Computed values

Within HISS, nitrogen incorporated in place of oxygen in the amorphous In$_2$O$_3$ network (at an O site originally bonded to In at 2.15 Å, In at 2.17 Å, In at 2.20 Å, In at 2.33 Å) (remark: a learned potential made the glass; not checked against measurements, and a related check on crystals missed; one site in one model) is found to have a (+1/-1) CTL below the CBM of 1.03 eV and a (+1/-1) CTL above the VBM of 1.81 eV.
Within DFT-HSE06, Cl on N's site in wurtzite AlN [P63mc] (charge +1, spin 1/2, about Cs symmetry, nucleus: Cl with 4 Al at 2.28 to 2.46 Å, part of the defect, 2.46 Å from the atom with the most spin) (remark: the isotropic part lacks core polarization; in a test radical the isotropic part was over 25% off the all-electron value) is found to have an a$_{iso}$(³⁵Cl) of -0.45 MHz and an axial part b of the chlorine-35 hyperfine interaction (where A∥ = a + 2b) of 0.16 MHz.
Ni on Ga's site in beta-Ga2O3 [C2/m] (charge -1, spin 1, on the Ga site with 6 O at a mean 2.00 Å, about Cs symmetry, nucleus: O with 2 Ga at 1.80 Å and 1 Ni at 2.01 Å, 2.01 Å from the atom with the most spin) was studied in PBEsol on HSE06 geometries, where its isotropic ¹⁷O HFCC equals -34.8 MHz, its anisotropic part b of the ¹⁷O hyperfine interaction (A∥ = a$_{iso}$ + 2b) equals -4.22 MHz, its e²qQ/h for ¹⁷O equals 6.67 MHz and its Voronoi spin population of the atom equals 0.047 electrons.
Within harmonic transition-state theory on RPBE//rev-vdW-DF2, the decomposition of surface-bound CH$_3$C(O)CHC(CH$_2$)O to surface-bound CH$_2$C(O)CHC(CH$_2$)O and hydrogen adatom on Ru(10$\bar{1}$1) is found to have a log10 of the forward rate constant in s⁻¹ at 200 °C of 9.2, a log10 of the forward rate constant in s⁻¹ at 300 °C of 9.8, a log10 of the forward rate constant in s⁻¹ at 400 °C of 10.3 and a lg(k$_{rev}$/s⁻¹) at 300 °C, site-normalised, unit coverages of 6.8.
A surface O atom (bonded to 3 Al; 2.4 Å below the surface's top heavy atom; one of 14 alike) of fluorinated α-Al2O3(0001), with 5.1 terminal F and 5.1 bridging F per nm² was studied in r2SCAN on r2SCAN+rVV10 geometries, where its Bader effective charge of oxygen in the ground state equals -1.64 e and its O Bader charge (core-hole state, incl. hole charge) equals -0.91 e.
Within PBE0-D3(BJ)//ωB97X-D3(BJ), the gas-phase dissociative electron attachment e⁻ + GaMeBr2 → GaBr2 + CH3⁻ (remark: not checked against measurements) is found to have a 0 K thermochemical threshold energy of 3.08 eV.
Within r2SCAN+rVV10, tetragonal (P42/nmc) HfO$_2$ with uncompensated O vacancies on 1.56% of the O sites (clamped to the polar phase's (111) plane at 0% biaxial strain, in its own lowest orientation, Hf32O63 cell) is found to have a theoretical density of 10.602 g/cm³ and an effective IR-active phonon frequency of 147 cm⁻¹.
A defect pair of a Si-for-Hf substitution and a Si-for-Hf substitution (SiHf–SiHf) in monoclinic HfO$_2$ [P2$_1$/c] (charge 0, C1 symmetry, local vibrational mode: the 2nd highest of 2, mainly a stretch of O-Si) was studied in HSE06 at r2SCAN's lattice (remark: its lab check passed, but had no case like this; may lie within the host's longitudinal optical band), where its harmonic vibrational frequency equals 873 cm⁻¹.
Within ωB97M-V/C-PCM//B3LYP-D4, zinc–oxygen bond breaking in Zn(OH)(H$_2$O)$_2$–OZn(OH)(H$_2$O)$_2$ on reaction with NH$_3$ in water (cluster model of an oxide of indium, gallium, zinc or tin, for example IGZO or ITO) (3 further explicit waters, etchant at 1 mol/L, a path on which the metal first binds the new group) (remark: this method missed its lab check; includes the metal's uptake of water; the metal may hold too few waters; forms with a further bridge, which can be much lower, were left out) is found to have a ΔG of the reactant complex vs. separated reactants (25 °C) of -15.3 kJ/mol, a G$_{rel}$ of the 1st TS (forming Zn–N bond, 25 °C, zero at separated reactants) of 5.6 kJ/mol, a free energy at 25 °C of the intermediate with the bond unbroken and a new non-aqua ligand on the metal centre, relative to the isolated reactants of -48.3 kJ/mol, a Gibbs free energy of TS2 (Zn–O bond cleavage) relative to the separated reactants at 25 °C of -6.1 kJ/mol and a Gibbs free energy change from the separated reactants to the product complex at 25 °C of -26.6 kJ/mol.
Within HSE06 on r2SCAN+rVV10 geometries, a 5-layer stack of MoS2 in AbA BcB CbC AcA CbC stacking (sites lettered from the bottom, anions in capitals) (remark: not checked against measurements) is found to have an average electrostatic potential at the atoms of layer 2 relative to those of layer 1 (layers numbered from the bottom) of -43.7 mV, an average electrostatic potential at the atoms of layer 3 relative to those of layer 2 (layers numbered from the bottom) of 0.2 mV, an average electrostatic potential at the atoms of layer 4 relative to those of layer 3 (layers numbered from the bottom) of 51.1 mV and an average electrostatic potential at the atoms of layer 5 relative to those of layer 4 (layers numbered from the bottom) of -56.4 mV.
the aqueous cleavage of the Si-Ge bond of SiH(GeH3)F-GeH3 (a cluster model of SiGe) by F⁻ (3 further explicit waters, etchant at 1 mol/L, associative path) was studied in ωB97M-V/SMD//B3LYP-D4 (remark: this method missed its lab check; no saddle was found, so a constrained structure stands in for it), where its ΔE$_{elec}$ of TS1 (Si-F formation) vs. separated reactants equals -29.1 kJ/mol and its ΔE‡_elec (separated reactants → TS3, Si–O bond formation) equals -19.8 kJ/mol.
Within transition-state theory on r2SCAN+rVV10, the reaction Si-N + H2O → Si-OH + H-N of one molecule with one Si-N bond in a-SiOCN (11 at.% H, Si$_{40}$O$_{40}$N$_{18}$C$_{10}$H$_{14}$ supercell) (at one 1.68 Å bond picked for a low transition state, with the attacked Si bonded to 3 O and 1 N, and the leaving N to 1 H and 2 Si at angles of 118° and 125° to the bond) (remark: not checked against measurements; the glass is a bond-switching model; the attacked bond doesn't fully break; no tunnelling or back reaction) is found to have a log₁₀ A (pre-exponential factor A in s⁻¹, with zero-point correction, 900 °C) of 12.8.
Within transition-state theory on rev-vdW-DF2//r2SCAN+rVV10, the reaction Ge-H* + BuSH → Ge-SBu* + H2 (BuSH = butanethiol) on H-passivated Ge(100)-2×1 with each dimer atom bonded to one H (1.28 nm² cell, gas at 10 Pa) (remark: this method missed its lab check on sticking probabilities) is found to have a common logarithm of the net per-site reaction rate in s⁻¹ at 150 °C, competition from other reactions ignored of -13.6, a common logarithm of the net per-site reaction rate in s⁻¹ at 250 °C, competition from other reactions ignored of -11.0, a common logarithm of the net per-site reaction rate in s⁻¹ at 350 °C, competition from other reactions ignored of -9.3 and a common logarithm of the net per-site reaction rate in s⁻¹ at 450 °C, competition from other reactions ignored of -8.0.
Within scalar-relativistic LDA, the fluorine–cadmium neutral-atom pair in isolation (lowest electronic state found, relative to the separate atoms) (remark: not checked against measurements) is found to have a V(r = 0.5 Å) of 859.7 eV, a V(r = 0.6 Å) of 475.0 eV, a V(r = 0.7 Å) of 275.9 eV, a V(r = 0.8 Å) of 166.8 eV, a V(r = 0.9 Å) of 103.2 eV and a V(r = 1 Å) of 64.42 eV.
Within transition-state theory on rev-vdW-DF2//r2SCAN+rVV10, the etch step (*NH)(*O)2SiF + HF(g) → (*O)2SiF2···*NH2 (HF adding across the Si-N back bond; NH in place of one of the site's O neighbours) on α-cristobalite SiO$_2$(101) with 4.9 single Si-OH groups per nm² (1.63 nm² cell) (remark: r2SCAN+rVV10 missed its lab check on barriers) is found to have a log10 of the rate per empty site in s⁻¹ for gas-phase reactant at 1 Torr crossing the barrier at 25 °C of -6.4, a log10 of the rate per empty site in s⁻¹ for gas-phase reactant at 1 Torr crossing the barrier at 250 °C of -2.7, a log10 of the rate per empty site in s⁻¹ for gas-phase reactant at 1 Torr crossing the barrier at 600 °C of -0.6, a log10 of the surface reaction rate constant in s⁻¹ at 25 °C, from the adsorbed state of -3.0, a log10 of the surface reaction rate constant in s⁻¹ at 250 °C, from the adsorbed state of 3.6 and a log10 of the surface reaction rate constant in s⁻¹ at 600 °C, from the adsorbed state of 7.1.
Within RPBE//r2SCAN+rVV10, the reaction Si2H6(g) → Si2H5* + H* (dissociative adsorption) at the two atoms of one dimer (bare Si and bare Si) on clean silicon (001) 2×1 surface with one tin atom in the nearest like top-layer site not bonded to the site (2.36 nm² cell) (remark: not checked against measurements) is found to have an adsorption energy before reaction (negative if bound) of 0.14 eV and an overall reaction energy, from the separated reactants to the product of -1.54 eV.